Simulation summary

ZnCu2SiS3Te (space group Cm, monoclinic) by DFT-r2SCAN (remark: doubtful) -> harmonic average of the effective mass of holes over crystal directions 0.760 mₑ
HgCdSeTe (space group Pm, monoclinic) by DFT-PBEsol (remark: without LO-TO splitting) -> maximum zone-center phonon frequency (no LO-TO splitting) 172 1/cm
In2GaAl3Sb6 (space group P-4m2) by DFT (LDA) (remark: doubtful) -> CBM effective mass 0.06 mₑ
NiTe2 (nickel ditelluride) (space group Pa-3, cubic) by PBEsol+DMFT -> max. long-lived d moment (PM state) 0.106 μ_B, largest instantaneous d-shell magnetic moment 1.006 μ_B